{"compound": "Sr2CuO2I", "space_group": "R-3m", "method": "DFT (LDA)", "remark": "doubtful", "direction-averaged hole mass m_h (harmonic mean) [m_e]": 7.337}
{"compound": "ordered Ga0.2Al0.8N", "space_group": "Imm2", "method": "HSE06+BSE", "n_BSE(589 nm)": 2.235}